Calculated properties

Cl1 Cu2 O2 in #11 | r²SCAN | crystallographic density D$_{x}$: 4.12 g/cm^3 | formation energy with respect to competing phases: 93 meV per atom | atomization energy per atom: 3.58 eV atom⁻¹
Ba1 Cd1 Mg1 P2 in #156 | HSE | cell volume per atom: 25.3 Å³/atom